Computed values

r²SCAN run on low-density a-InGaZnO4 model with ρ = 4.75 g·cm⁻³, Ga atom (bonded to 4 O; 3.93 Å from the defect) at an O vacancy (charge +2; the missing O was bonded to 1 In, 1 Ga and 1 Zn; nearest metals In at 2.3 Å, Zn at 2.4 Å, Ga at 2.7 Å, Zn at 2.9 Å and Zn at 3.5 Å) (remark: such values missed their lab check; a learned potential made the glass; includes a lasting rearrangement of the glass) finished: C_Q(⁷¹Ga) = -24.8 MHz, EFG asymmetry parameter η = 0.74
LAK on r2SCAN geometries run on non-crystalline In–Ga–Zn oxide with [In]:[Ga]:[Zn] = 1:3:2, Ga atom (bonded to 4 O at 1.81 to 1.90 Å) (the lower in coupling of 2 such), defect-free, quenched sample 2 (remark: such values missed their lab check; a learned potential made the glass) finished: C_Q(⁷¹Ga) = -11.0 MHz
HSE06 on r2SCAN geometries run on amorphous Ga2O3, Ga atom (bonded to 4 O; 2.85 Å from the defect) at an O vacancy holding two H (charge 0; as two H on metals; the missing O was bonded to 4 Ga; nearest metals Ga at 1.8 Å, Ga at 2.1 Å, Ga at 2.2 Å, Ga at 2.3 Å and Ga at 3.2 Å) (remark: such values missed their lab check; a learned potential made the glass) finished: C_Q(⁷¹Ga) = -21.6 MHz
LAK on r2SCAN geometries run on amorphous In-Ga-Zn oxide (In:Ga:Zn = 2:1:1), Ga atom (neighbours O at 1.91, 1.95, 1.98 and 2.02 Å; H at 1.67 Å; nearest metal Ga at 2.89 Å; 1.67 Å from the defect) at an O vacancy holding one H (charge +1; as H on metal; the missing O was bonded to 2 Ga and 1 Zn; nearest metals Ga at 1.9 Å, Zn at 1.9 Å, Ga at 2.4 Å, Ga at 2.4 Å and Ga at 3.4 Å) (remark: such values missed their lab check; a learned potential made the glass) finished: C_Q(⁷¹Ga) = 6.0 MHz, EFG asymmetry parameter η = 0.77